Calculated properties

Ba2Nb2O7 [C2/m], (110) surface, 12.4 Å film by HSE06 => γ_surf 0.41 J m-2
orthorhombic Al₇Ti₈Ge [Fmmm], middle impurity pair by r2SCAN => density of states N(E) averaged over approximately E_F ± 0.4 eV 0.742 states/eV per atom, defect–defect interaction energy (negative if attractive) 0.048 eV
W6PCl17 [Imm2], neutral Cl vacancy (site 6 of 8), 24-atom cell by r2SCAN+rVV10 => average outward breathing displacement of the defect's nearest neighbours 0.233 Å, greatest distance moved by any host atom 0.233 Å
cubic RuBa₂LiO₆ [Fm3̄m], (110) surface plane, 11.3 Å thick by SevenNet-0 (machine-learned potential) => γ_surf 0.52 J m-2
orthorhombic GaIrGe₂ [Cmcm], (110) surface plane, 10.7 Å thick by HSE06 => work function 4.47 eV
hexagonal Mn₆BSi₂ [P6̄2m] by MACE-MPA-0 (machine-learned potential) => mean atomic volume 10.9 A^3/atom
Ca3AuIn3Ge2 [P-62m] by PBEsol => heat of formation -0.63 eV/atom
tetragonal NiPd₄Mg₅ [P4/mmm], (101) surface plane, 11.8 Å thick by LDA (remark: doubtful: it includes the strain energy of another functional's geometry) => γ_surf 1.94 J m-2
tetragonal FeLaGe₃ [I4mm], (100) surface plane, 4.3 Å thick by AM05 => work function 3.80 eV
trigonal ZnTe [P3̄m1], neutral H in an interstitial position (Hᵢ), zinc-rich, 36 atoms/cell by TM (remark: doubtful: it includes the strain energy of another functional's geometry) => defect formation enthalpy ΔH_f 2.11 eV
Hf4NbC2N3 [C2/m] by optB88-vdW => density of states N(E) averaged over approximately E_F ± 0.4 eV 0.287 states/eV per atom
CoCu2Al8 [C2/m] by HSEsol => density of states N(E) averaged over approximately E_F ± 0.4 eV 0.244 states/eV per atom
NaAlP2Se6, sheet by HSE06 => ionization energy 6.78 eV
monoclinic W₂LuLaO₈ [C2] by r2SCAN => D_calc 8.842 g/cc, nearest-neighbor distance averaged over all atoms 1.978 Å, length of lattice vector a 6.818 Å, lattice constant b 11.25 Å, lattice parameter c 5.055 Å, β (conventional cell) 128.4 degrees
palmierite-type Nb₂Ba₃O₈ [R3̄m], substitutional Ir impurity at the Nb site (IrNb), substitution level 1/4 by DD-r2SCANH+SOC => computed maximum gap around the Fermi energy 3.983 eV, computed HOMO-LUMO gap 3.983 eV
orthorhombic AlNiScO₄ [Imma], neutral O vacancy (VO) (4-fold site), 28-site supercell by HSE06 (remark: not the ground state) => computed maximum gap around the Fermi energy 2.116 eV, computed HOMO-LUMO gap 2.116 eV, total spin moment m_s of the cell 8 μB, largest atomic spin magnetic moment 1.731 μB
tetragonal Al₃Pt₂Rh [P4/mmm] by r2SCAN => computed E_gap 0.00 eV
orthorhombic RuY₃Ba [Pmma], (001) surface plane, 19.9 Å thick by HSE06 (remark: doubtful: it includes the strain energy of another functional's geometry) => γ_surf 0.56 J m-2
cubic FeTa [Pm3̄m], (110) surface plane, 8.6 Å thick by LDA => γ_surf 2.58 J m-2
Ruddlesden-Popper SnBa₂O₄ [I4/mmm], (100) surface plane, 10.4 Å thick by MS1 => computed E_gap 2.35 eV
rhombohedral Cd₂Mg₂S₃Te [R3m], substitutional As impurity at the Te site (AsTe), substitution level 1/4 by HSE06 => computed HOMO-LUMO gap 0.000 eV
tetragonal ordered In₀.₆Al₀.₄As [I4̄m2], neutral In vacancy (VIn) (site 1 of 2), 30-site supercell by r2SCAN => average outward breathing displacement of the defect's nearest neighbours -0.254 Å, greatest distance moved by any host atom 0.330 Å
K2HgTe2 [C2/m] by MACE-MPA-0+D3(BJ) (machine-learned potential) => heat of formation -0.69 eV/atom
In3Se3S [R-3m] by r2SCAN => density of states N(E) averaged over approximately E_F ± 0.4 eV 0.324 states/eV per atom, G_H 11.17 GPa, isotropic Young's modulus in the Voigt–Reuss–Hill (VRH) scheme 31.37 GPa, ΔH_mix relative to In₃S₄ (Fd3̄m) and In₃Se₄ (Fd3̄m) 4.275 meV per atom, ν (Hill average) 0.405, polycrystalline longitudinal sound velocity 3.584 km s⁻¹
trigonal Sn₃CuAu₂ [P312], neutral Cu on the Au site (CuAu) (next to 2 Cu and 6 Sn), 36-site supercell by HSE06 => density of states N(E) averaged over approximately E_F ± 0.4 eV 0.321 states/eV per atom
tetragonal GaRh₃Y₂Ge₄ [P4̄m2], substitutional Pb impurity at the Ga site (PbGa), substitution level 1/4 by r2SCAN => length of lattice vector a 4.183 Å, lattice parameter c 10.37 Å, average bond length at the dopant site (4 nearest neighbors) 2.740 Å, ΔV_atom/V_atom 1.731 %
antiferroelectric KCN, (001) surface plane, 21.1 Å thick by PBEsol+D3(BJ) => computed E_gap 4.54 eV
DyFe4Si2 [P42/mnm] by r2SCAN => density of states N(E) averaged over approximately E_F ± 0.4 eV 0.906 states/eV per atom, spin polarization near the Fermi level -34.35 %, largest atomic spin magnetic moment 4.736 μB
tetragonal Ga₃RhLa [I4mm], neutral Rh on the Ga site (RhGa) (5-fold site), 25-site supercell by r2SCAN => average outward breathing displacement of the defect's nearest neighbours -0.001 Å, greatest distance moved by any host atom 0.143 Å
hexagonal PdZr₆Te₂ [P6̄2m], (101̄0) surface plane, 6.7 Å thick by HISS => work function 3.78 eV
monoclinic Si₅CGe₄ [Cm], (010) surface plane, 7.5 Å thick by HSE06 (remark: doubtful) => computed direct gap E_g,dir 0.518 eV
trigonal SbS [P3̄m1], neutral Sb on the S site (SbS) (site 3 of 3), 36-site supercell by r2SCAN+D4 (remark: doubtful: the moment doesn't fit the electron count, so bands are partly filled on this k-mesh) => total spin moment m_s of the cell 0.556 μB, largest atomic spin magnetic moment 0.032 μB